formula; symmetry; system; theory; remark; surface energy [J/m2]; measured
B5N4P(100); I-4; 9.0 Å slab; DFT-LDA; doubtful: it includes the strain energy of another functional's geometry; 3.71; -
Ba2Cu4Zn5; C2/m; (100) surface, 5.1 Å film; DFT (PBEsol); -; 0.74; -
K2SCl6(110); C2/m; 11.1 Å slab; HSE06 hybrid DFT; -; 0.06; -
ScNbO4; C2/c; (010) surface, 10.5 Å film; WC; doubtful: it includes the strain energy of another functional's geometry; 1.15; -
theta-Al2O3; C2/m; (100) surface, 11.5 Å film; MACE-MPA-0 (machine-learned potential); -; 0.63; Al2O3 (phase not stated): mean surface energy = 0.905 J/m² (polycrystal)
Ba4SrAu; P21/m; (010) surface, 12.5 Å film; DFT-LDA; doubtful: it includes the strain energy of another functional's geometry; 0.63; -
Sr2P2O7(110); C2/m; 11.4 Å slab; r2SCAN meta-GGA; -; 0.51; -
CuSnSbSe3(110); P2_1/m; 10.7 Å slab; PBEsol+U; doubtful: it includes the strain energy of another functional's geometry; 0.27; -
Nb2NiAs(010); P2_1/m; 7.2 Å slab; r2SCAN meta-GGA; -; 2.34; -
MgGa5; C2/m; (010) surface, 8.0 Å film; DFT (PBEsol); -; 0.75; -
MoCo8; I4/mmm; (001) surface, 5.2 Å film; r2SCAN meta-GGA; doubtful; 2.50; -
UCuBi2; P4/nmm; (100) surface, 4.5 Å film; r²SCAN+SOC; "not the ground state; doubtful: it includes the strain energy of another functional's geometry"; 0.44; -
RbSb(001); P2_12_12_1; 12.7 Å slab; HSE06 hybrid DFT; -; 0.14; -
pseudobrookite Sc2TiO5(001); -; 5.0 Å slab; DFT (PBEsol); -; 1.45; -
In2Al2NP3; P3m1; (11-20) surface, 9.6 Å film; r2SCAN meta-GGA; -; 0.71; -
MgTi4Rh5; P4/mmm; (110) surface, 4.4 Å film; optB88-vdW; doubtful: it includes the strain energy of another functional's geometry; 1.86; -